Calculated properties

Task: estimate the rev-vdW-DF2 result for L11 NiCu (R-3m).
Answer: density of states at the Fermi level 0.763 states/eV per atom and mean Fermi velocity 3.943 10⁵ m/s

Q: What does PET-OMat-S (machine-learned potential) give for Cd2ZnSeTe2 (Imm2) (strained +2.25% in shear between [010] and [001])?
A: The energy relative to the unstrained cell is 1.059 meV/atom and the shear stress is 0.479 GPa.

Task: estimate the mBJ result for GeSiN2O (Cm).
Answer: calculated band gap 5.17 eV

Q: What does SevenNet-0 (machine-learned potential) give for ZrSiC2 (P3m1) (remark: without LO-TO splitting)?
A: The top optical phonon is 824 cm⁻¹.